r²SCAN+rVV10 gives RbLiSnAs₂ in C2/m, No. 12 a mean atomic volume of 28.9 Å3/atom.

r2SCAN gives Ba₃Ca₂Mg₂Au₄ in P3̄m1, No. 164 a R(450 nm) of 71 %, a R(550 nm) of 70 %, a R(633 nm) of 72 % and a R(650 nm) of 71 %.

r²SCAN+rVV10 predicts that BaHgPuTe₃ in P2₁/m, No. 11 has a mean energy of the filled plutonium 5f states measured from the Fermi level of -1.06 eV, an electron occupation of the 5s subshell per tellurium atom of 1.7, a mean energy of the filled tellurium 5s states measured from the Fermi level of -10.76 eV, an electron occupation of the 5p subshell per tellurium atom of 4.7 and a mean energy of the filled tellurium 5p states measured from the Fermi level of -2.29 eV.

r2SCAN predicts that NiCuIn₄ in P4/mmm, No. 123 has a ΔH_f of -0.14 eV per atom.

r²SCAN+rVV10 gives C₄H₉NOS₂ in P1̄, No. 2 an energy separation ΔE to the next valence band of 0.05 eV.

r2SCAN gives LiTlPbF₆ in P312, No. 149 a calculated direct band gap of 3.46 eV and a calculated band gap in the presence of spin-orbit coupling of 3.07 eV.

r²SCAN+U gives Sr2NiReO6 in I4/m an average Bader charge of Sr of 1.64 e, an average Bader charge of Ni of 1.39 e, an average Bader charge of Re of 2.80 e and an average Bader charge of O of -1.25 e.

r2SCAN predicts that YCuSn in P6₃mc, No. 186 has a mean atomic volume of 21.5 Å3/atom.

r²SCAN+rVV10 gives C₆H₁₀O₃ in P1̄, No. 2 a shortest H–O distance of 0.98 Å, a shortest C–H distance of 1.09 Å, a shortest C–O distance of 1.24 Å and a minimum C–C interatomic distance of 1.36 Å.

r2SCAN gives Sr₂Ag₄AuZn₃ in P4̄m2, No. 115 a hyperbolic bandwidth of 0.00 eV and a mean ε2 over 800–2500 nm (interband only, no Drude term) of 33.

r2SCAN gives Na₃Sr₂NpO₆ in C2/m, No. 12 an effective hole mass 13° away from the [101̄] direction of 13 m_0 and an effective hole mass 10° away from the [101] direction of 28 m_0.

r2SCAN predicts that PtCuZn₂ in P4/mmm, No. 123 has an ω_p of 7.83 eV, an rms Fermi velocity ⟨v_F²⟩^(1/2) of 9.65 ×10⁵ m/s, a bulk resistivity × electron mean free path of 8.31 ×10⁻¹⁶ Ω m², a plasma frequency along the direction where it is lowest of 7.37 eV, a maximum plasma frequency of 8.66 eV and an electrical resistivity times electron mean free path (ρ·λ) for transport along the best axis of 7.53 ×10⁻¹⁶ Ω m².

r2SCAN predicts that HfFeNi₄ in F4̄3m, No. 216 has an absorption cross section per unit volume of a small sphere in water from 400 to 700 nm of 15 μm²/μm³ and an absorption cross section per unit volume of a small sphere in water from 700 to 1350 nm of 2.9 μm²/μm³.

r2SCAN predicts that K₄Mo₂O₆S₂·3H₂O in C2/c, No. 15 has a ΔH_f of -1.63 eV per atom.

r2SCAN predicts that GdB₄ in P4/mbm, No. 127 has a calculated energy band gap of 0.00 eV.

r²SCAN+rVV10 predicts that BaSrRu₂Si₂ in P4mm, No. 99 has a size of the Sr NMR quadrupolar coupling C_Q of 20.3 MHz, a Sr NQR frequency ν_NQR (highest line) of 3.38 MHz, a V_zz(Ru) of 10.1 ×10²¹ V/m², a Ru-site field-gradient asymmetry parameter of 0.05, a size of the Ru NMR quadrupolar coupling C_Q of 112 MHz and a Ru NQR frequency ν_NQR (highest line) of 33.5 MHz.

r2SCAN gives Mg5Zn in Cm a Fermi-level DOS projected onto Zn 3d orbitals (per eV per Zn atom) of 0.004.

r2SCAN gives CsKCdH₄ in Cmcm, No. 63 an energy separation ΔE to the next valence band of 0.49 eV.

r2SCAN predicts that Rh₄PdGa₃ in P4/mmm, No. 123 has a single-crystal elastic constant C11 of 319 GPa, a single-crystal elastic constant C12 of 130 GPa, a single-crystal elastic constant C13 of 186 GPa, a single-crystal elastic constant C33 of 252 GPa, a single-crystal elastic constant C44 of 107 GPa and a single-crystal elastic constant C66 of 45.3 GPa.

r2SCAN predicts that Lu3Rh9Sn3Si2 in P-62m has an electron occupation of the 5d subshell per lutetium atom of 2.0, a mean energy of the filled lutetium 5d states measured from the Fermi level of -3.18 eV, an electron occupation of the 4f subshell per lutetium atom of 14, a mean energy of the filled lutetium 4f states measured from the Fermi level of -4.82 eV, an electron occupation of the 4d subshell per rhodium atom of 8.4 and a mean energy of the filled rhodium 4d states measured from the Fermi level of -2.90 eV.

r2SCAN predicts that Zr₃S₄ in Cmmm, No. 65 has a density of states at the Fermi level of 0.48 per eV per atom.

r²SCAN+rVV10 predicts that LaPtSb in P6₃mc, No. 186 has a CIELAB lightness L* of 72, an a* value of 6, a b* of 4 and a C* of 7.

r²SCAN+rVV10 predicts that ZnBeTe₂ in Pmn2₁, No. 31 has a V_zz(Zn) of -0.34 ×10²¹ V/m², a Zn-site field-gradient asymmetry parameter of 0.93, a size of the Zn NMR quadrupolar coupling C_Q of 0.998 MHz, a Zn NQR frequency ν_NQR (highest line) of 0.267 MHz, a V_zz(Be) of -0.034 ×10²¹ V/m² and a Be-site field-gradient asymmetry parameter of 0.29.

r2SCAN predicts that Ti6MnRu5 in Immm has a Fermi-level DOS projected onto Ti 3d orbitals (per eV per Ti atom) of 0.21, a Fermi-level DOS projected onto Mn 3d orbitals (per eV per Mn atom) of 0.21 and a Fermi-level DOS projected onto Ru 4d orbitals (per eV per Ru atom) of 0.10.

r2SCAN predicts that WNi₄Ru in F4̄3m, No. 216 has an ε″ (interband, 0.5 eV) of 160, an ε″ (interband, 0.75 eV) of 88, an ε″ (interband, 1 eV) of 51, an ε″ (interband, 1.25 eV) of 55, an ε″ (interband, 1.5 eV) of 58 and an ε″ (interband, 2 eV) of 36.

r²SCAN shifted to the HSE06 gap predicts that Ag₂NbV₂S₆ in P1̄, No. 2 has a principal refractive index at 589 nm (49° from a) of 1.54, a real part of the refractive index at 589 nm with the electric field 20° off the b axis of 2.34 and a n (λ = 589 nm, E at 5° to c) of 2.79.

r²SCAN+rVV10 predicts that CeS2I2 in P-1 has a ΔH_f of -1.29 eV per atom.

r²SCAN+U gives Ba₃Mn₂PtO₉ in R3̄m, No. 166 an average QTAIM atomic volume of Ba of 22.0 Å3, an average QTAIM atomic volume of Mn of 6.7 Å3, an average QTAIM atomic volume of Pt of 12.5 Å3 and an average QTAIM atomic volume of O of 12.2 Å3.

r2SCAN predicts that ScPdSi in Pnma, No. 62 has an average Bader charge of Sc of 1.62 e, an average Bader charge of Pd of -1.19 e and an average Bader charge of Si of -0.43 e.

r2SCAN gives NbAu₃Zn₂ in P4/mmm, No. 123 a bulk modulus of 152 GPa.

r²SCAN+rVV10 gives La₆NSe₃S₂ in C2/m, No. 12 an average QTAIM atomic volume of La of 22.7 Å3, an average QTAIM atomic volume of N of 18.4 Å3, an average QTAIM atomic volume of Se of 32.3 Å3 and an average QTAIM atomic volume of S of 27.0 Å3.

r2SCAN gives Hf4C2BiP in P-6m2 a maximum ρλ over the transport axes of 70.2 ×10⁻¹⁶ Ω m².